Calculated properties

formula & case & method & remark & average first-shell distance around titanium [angstrom] & min. NN distance of Ti [angstrom] & maximum nearest-neighbor (NN) distance d$_{max}$ of Ti [angstrom] & deviation of the titanium position from the ideal site [angstrom] & mean undoped-host bond length at the substitution site [angstrom] & average relative lattice constant change expected on relaxing the supercell [%] \\
\hline
P63mc 4H-SiC with 2.78% Ti occupancy of the Si sublattice (1.3×10²¹ cm⁻³) & periodic array of neutral dopants, site beside 4 C (quasi-cubic), at the undoped r2SCAN lattice, site symmetry 3m & r2SCAN meta-GGA & not checked against measurements; another form is close in energy, and other methods may prefer it & 2.002 & 1.995 & 2.023 & 0.04 & 1.885 & 0.244 \\